## amorphous SiO2 with 4.1 OH per nm², MoCl5 adsorbed on a full inhibitor layer of trimethoxy(propyl)silane (bound by Si(nPr)(OMe)3 + H* → SiC5H13O2* + CH4O; 2.8 per nm²), 1.45 nm² cell, gas at 10 Pa
transition-state theory on optB88-vdW//r2SCAN+rVV10 results
remark: not checked against measurements; one patch of a glass that a learned potential made; the slab has a lower form; with estimated vibrations
log10 θ_mol,eq (fractional, non-reactive) at 400 °C: -8.5